Computed values

When a sheet of TiBr3 (-1.5% biaxial strain in its plane) is calculated with PET-OMat-S+D3(BJ) (machine-learned potential), the energy relative to the unstrained cell is 2.361 meV/atom and the mean in-plane stress, positive in tension is -0.626 N/m.
When CdZn₅S₃Se₃ (No. 8) (-1% (001) biaxial strain) is calculated with GGA-PBEsol, the volume is 21.5 Å³ per atom.
We ran PET-MAD-S 1.6+D3(BJ) (machine-learned potential) on WMoSe₄ (No. 187) (-1.2% (0001) biaxial strain) and found that its energy relative to the unstrained cell is 3.925 meV/atom and its mean in-plane stress, positive in tension is -2.569 GPa.
We ran GGA-PBE on HfSiC2 (R3m) (remark: doubtful) and found that its hole mass (harmonic mean over directions) is 1.162 m_e.
When W₃MoO₁₂ (No. 99) (-0.75% (001) biaxial strain) is calculated with PET-MAD-S 1.6 (machine-learned potential), the energy relative to the unstrained cell is 1.844 meV/atom and the mean in-plane stress, positive in tension is -2.813 GPa.
We ran GGA-PBE on B2 CoFe (No. 221) and found that its density is 8.308 g/cm³, its mean distance to the nearest neighbour is 2.461 Å, its lattice constant a is 2.841 Å and its mean distance from the Fe site to its 8 nearest neighbours is 2.461 Å. In the lab, it shows a density of 8.23 g/cm³ (wairauite, calculated from X-ray cell) and a = 2.85 Å (B2, 298 K).
We ran PET-OMAD-S (machine-learned potential) on HfTi₃N₄ (No. 221) and found that its bulk modulus is 247 GPa.
When GaAlP₂ (No. 115) (+1% (001) biaxial strain) is calculated with LDA, the mean electronic relative permittivity is 9.888 and the long-wavelength refractive index (mean over directions) is 3.145.
We ran HSE on an ultrathin sheet of HfSe₂ and found that its computed band gap is 1.19 eV.
When Hf₃ZrSe₅Te₃ (No. 6) (-3% (001) biaxial strain) is calculated with PET-MAD-S 1.6+D3(BJ) (machine-learned potential), the volume is 26.0 Å³ per atom.
We ran GGA-PBE on Ba₂TiSnO₆ (No. 25) and found that its electron effective mass is 0.36 electron masses.
When In₂AsSb (No. 115) is calculated with GGA-PBE (remark: doubtful: the k-mesh, or the interpolation on it, may be too coarse), the shear modulus (Hill average) is 19.70 GPa, the Young's modulus (Hill average) is 51.07 GPa, the elastic constant C11 is 70.24 GPa, the elastic constant C12 is 23.02 GPa, the Poisson's ratio (Hill average) is 0.296 and the Vickers hardness (empirical estimate) is 2.975 GPa.
When LaLuO3 (Pnma) (-3% uniaxial strain along [010]) is calculated with SevenNet-l3i5 (machine-learned potential), the volume is 14.5 Å³ per atom.
We ran LDA on BiRuFe2O6 (R3) and found that its density of states within about 0.2 eV of the Fermi level is 0.573 states/eV per atom, its spin polarisation near the Fermi level is -65.55 % and its largest spin moment on one atom is 3.400 μB.
When TaGe (P63/mmc) is calculated with revPBE, the density of states within about 0.2 eV of the Fermi level is 0.481 states/eV per atom.
When Cs2PdI6 (I4/mmm) (+1% biaxial strain in the (001) plane) is calculated with GGA-PBEsol, the strain normal to the (001) plane is -0.205 %.